{"compound": "MgTe", "system": "(11-20) film, about 9 Å thick", "method": "HSE06", "theoretical band gap [eV]": 3.51}
{"compound": "Pb6S5Se(100) slab", "space_group": "C2/m", "system": "12.6 Å thick film", "method": "HSE06@PBE", "theoretical band gap [eV]": 1.44}
{"compound": "CaCdF4(100) slab", "space_group": "C2/m", "system": "12.5 Å thick film", "method": "GGA-PBEsol", "theoretical band gap [eV]": 4.33}
{"compound": "CaF2", "space_group": "Fm-3m", "system": "(111) surface, 18.8 Å film", "method": "HSE06@PBE", "theoretical band gap [eV]": 8.80, "expt.": "bulk CaF2 (Fm-3m): band gap 12.0 eV (298 K)"}
{"compound": "K3Cl2Br(001) slab", "space_group": "Immm", "system": "13.8 Å thick film", "method": "GGA-PBE", "theoretical band gap [eV]": 4.19}
{"compound": "TiIrO4(010) slab", "space_group": "Cmmm", "system": "12.9 Å thick film", "method": "RPBE", "theoretical band gap [eV]": 0.00}
{"compound": "SnGeO4", "system": "(001) film, about 8 Å thick ({101} on the underlying tetragonal axes)", "method": "HSE06", "theoretical band gap [eV]": 2.53}
{"compound": "TlAgAl2F8", "space_group": "I4/mmm", "method": "GW (G0W0 from PBE)", "theoretical band gap [eV]": 5.74}
{"compound": "MoIr", "space_group": "P-6m2", "method": "SCAN", "theoretical band gap [eV]": 0.00, "expt.": "MoIr (Pmma): band gap 0 eV (a metal, no gap)"}
{"compound": "BiSbSe2Te", "space_group": "R3m", "system": "sheet, 3 layers", "method": "HSE06@PBE", "theoretical band gap [eV]": 0.85, "expt.": "bulk BiSbSe2Te (phase not stated): band gap 0.3 eV (single crystal, approximate, bulk gap of topological insulator)"}
{"compound": "ordered In0.2Ga0.6Al0.2As(010) slab", "space_group": "Cm", "system": "6.2 Å thick film", "method": "HSE06@PBE", "theoretical band gap [eV]": 0.96}
{"compound": "ordered Hf0.75Zr0.25N", "space_group": "R-3m", "method": "GGA-PBEsol", "theoretical band gap [eV]": 0.00}